Computed values

Mg2Na14S9 (P-3, no. 147) by HSE06 => calculated direct gap E_g^dir 3.61 eV, calculated band gap in the presence of spin-orbit coupling 3.57 eV
CuSbF5 (C2/c, no. 15) by HSE06 => calculated direct gap E_g^dir 4.61 eV, calculated band gap in the presence of spin-orbit coupling 4.50 eV
K3IBrCl (P2_1/m, no. 11) by HSE06 => calculated direct gap E_g^dir 5.14 eV, calculated band gap in the presence of spin-orbit coupling 4.93 eV, calculated min. direct gap (incl. SOC) 4.93 eV
NbClF8 (Pcca, no. 54) by HSE06 => calculated direct gap E_g^dir 5.55 eV, calculated band gap in the presence of spin-orbit coupling 5.55 eV
BeLiAs (P4/nmm, no. 129) by HSE06 => calculated direct gap E_g^dir 1.92 eV, calculated band gap in the presence of spin-orbit coupling 1.49 eV
Ca5Si2As2 (Cmce, no. 64) by r2SCAN+rVV10 => calculated direct gap E_g^dir 0.25 eV
VCr3Na3Se8 (R-3m, no. 166) by HSE06 => calculated direct gap E_g^dir 0.37 eV
Ce2TlK3Se6 (C2/m, no. 12) by HSE06 => calculated direct gap E_g^dir 1.19 eV, calculated band gap in the presence of spin-orbit coupling 1.04 eV, calculated min. direct gap (incl. SOC) 1.04 eV
MgSrSi (Pnma, no. 62) by HSE06 => calculated direct gap E_g^dir 0.39 eV, calculated band gap in the presence of spin-orbit coupling 0.35 eV, calculated min. direct gap (incl. SOC) 0.37 eV
PbS (P63/mmc) by r2SCAN+rVV10 => calculated direct gap E_g^dir 0.16 eV, calculated band gap in the presence of spin-orbit coupling 0.00 eV [lab value: PbS (phase not stated): band gap = 0.41 eV (direct, bulk); PbS (rocksalt, Fm-3m): smallest direct gap = 0.41 eV (300 K, direct)]
MnTiP2O8 (P2_1/m, no. 11) by HSE06 => calculated direct gap E_g^dir 2.91 eV
Ba3OS2 (P-3m1, no. 164) by HSE06 => calculated direct gap E_g^dir 3.18 eV, calculated band gap in the presence of spin-orbit coupling 3.02 eV